compound  symmetry  functional  calculated band gap [eV]
C4Cl3CoO4Pb  R3  HSE06+D3  3.5